Calculated properties

At the rev-vdW-DF2 level, the reaction Co(iPr-amd)2* → Co(iPr-amd)* + iPr-amd* on Si-terminated CoSi2(111) precovered with 4.0 CH3 per nm² (1.49 nm² cell, iPr-amd: N,N'-diisopropylacetamidinate) (remark: the surface itself rearranges; the program warned about an electronic state; a lower path may have been missed; DFT didn't follow the whole path) shows a Co-N distance in the transition state (breaking bond) of 2.78 Å, a magnitude of the transition state's imaginary frequency (rigid slab) of 30 cm-1, a net Bader charge on the adsorbate in the transition state of -0.70 e and a zero-point correction to the forward barrier of 0.05 eV.